DFT results

When Pt substituting for Ni (site 1 of 3) in Ni3Bi2Se2 (C2/m) (1 in 12) is calculated with SevenNet-0 (machine-learned potential), the energy of substitution is -0.29 eV.